Calculated properties

Crystal & System & Theory & Remark & net Mo GPC at 300 °C [atoms/nm²] & net Mo GPC at 400 °C [atoms/nm²] \\
\hline
thermal ALD cycle MoCl5 / purge / H2 / purge for Mo on Mo(321) & doses: 10 Pa for 2 s then 100 Pa for 10 s, with 5 s purges & a mean-field microkinetic model on rev-vdW-DF2 (worse than guessing on published processes) & this model missed its lab check; depends on steps whose barriers are unknown; every site acts as a step edge in the model; no growth of Mo; that may be false, as this functional puts deposition too far uphill & -0.0059 & 0.010 \\